Cu (Fm-3m), cleavage through a sheet of Te on Cu sites in the (100) plane, 3.92 Te per nm² or 1 per 4 primitive cells of the plane, neutral cell, cut between atomic planes 1.79 Å apart by r2SCAN+rVV10 on r2SCAN geometries (remark: not checked against measurements) -> rigid ΔW_sep per Te atom (doped minus pure crystal) -1.86 eV, maximum traction under rigid separation (estimated at the r2SCAN peak-traction opening) 17.4 GPa, relative change in cohesive strength vs. the pure crystal (estimated at the r2SCAN peak-stress separation) -30.9 %
elemental ruthenium (P6₃/mmc), brittle cleavage along a (0001) sheet of Te solutes occupying Ru lattice sites, Te areal density 3.95 nm⁻², i.e. 1 per 4 in-plane primitive cells, uncharged cell, interlayer spacing 2.13 Å at the cut by PBEsol on rescaled r2SCAN geometries (remark: not checked against measurements) -> rigid ΔW_sep per Te atom (doped minus pure crystal) -2.50 eV, maximum traction under rigid separation (estimated at the r2SCAN peak-traction opening) 32.4 GPa, relative change in cohesive strength vs. the pure crystal (estimated at the r2SCAN peak-stress separation) -23.0 %